{"formula": "CoSi2", "sg": "Fm-3m", "case": "Al dissolved, rich conditions defined by equilibrium with the elemental solids or by vacancy formation energies falling to zero, other intermetallic or compound phases disregarded", "xc": "RPBE on r2SCAN geometries", "remark": "the same calculation in r2SCAN missed its lab check; this route is in doubt", "activation energy for Si-vacancy-mediated diffusion at equilibrium under Co-rich conditions, referenced to the most stable site [eV]": 2.94, "activation energy for Si-vacancy-mediated diffusion at equilibrium under Si-rich conditions, referenced to the most stable site [eV]": 3.56}
{"formula": "TiSi2", "sg": "Fddd", "case": "dissolved Ni, rich limits set by the pure elements or spontaneous vacancies, ignoring other compounds", "xc": "DFT (r2SCAN)", "remark": "this method missed its lab check", "activation energy for Si-vacancy-mediated diffusion at equilibrium under Ti-rich conditions, referenced to the most stable site [eV]": 2.07, "activation energy for Si-vacancy-mediated diffusion at equilibrium under Si-rich conditions, referenced to the most stable site [eV]": 3.62}
{"formula": "WSi2", "sg": "I4/mmm", "case": "Mg dissolved, rich conditions defined by equilibrium with the elemental solids or by vacancy formation energies falling to zero, other intermetallic or compound phases disregarded", "xc": "PBEsol on r2SCAN geometries", "remark": "the same calculation in r2SCAN missed its lab check; may not be converged with the cell's size; this route is in doubt", "activation energy for Si-vacancy-mediated diffusion at equilibrium under W-rich conditions, referenced to the most stable site [eV]": 2.51, "activation energy for Si-vacancy-mediated diffusion at equilibrium under Si-rich conditions, referenced to the most stable site [eV]": 3.18}
{"formula": "NiSi", "sg": "Pnma", "case": "dissolved Al, rich limits set by the pure elements or spontaneous vacancies, ignoring other compounds", "xc": "PBEsol on r2SCAN geometries", "remark": "the same calculation in r2SCAN missed its lab check; this route is in doubt", "activation energy for Si-vacancy-mediated diffusion at equilibrium under Ni-rich conditions, referenced to the most stable site [eV]": 2.39, "activation energy for Si-vacancy-mediated diffusion at equilibrium under Si-rich conditions, referenced to the most stable site [eV]": 3.57}
{"formula": "TaSi2", "sg": "P6222", "case": "Pt dissolved, rich conditions defined by equilibrium with the elemental solids or by vacancy formation energies falling to zero, other intermetallic or compound phases disregarded", "xc": "PBEsol on r2SCAN geometries", "remark": "the same calculation in r2SCAN missed its lab check", "activation energy for Si-vacancy-mediated diffusion at equilibrium under Ta-rich conditions, referenced to the most stable site [eV]": 2.37, "activation energy for Si-vacancy-mediated diffusion at equilibrium under Si-rich conditions, referenced to the most stable site [eV]": 3.76}